Simulation summary

| Crystal | Case | Functional | Remark | Bader effective charge of the Ga being attacked [e] | AIM charge on the departing oxygen atom [e] |
|---|---|---|---|---|---|
| non-crystalline Ga2O3 | reaction Ga-O + HBr → Ga-Br + H-O of one molecule with one Ga-O bond, at one 1.79 Å bond picked for a low transition state and for a low product, with the attacked Ga bonded to 4 O, and the leaving O to 2 Ga at an angle of 103° to the bond, before the molecule comes | r²SCAN+rVV10 | a learned potential made the glass | 1.90 | -1.23 |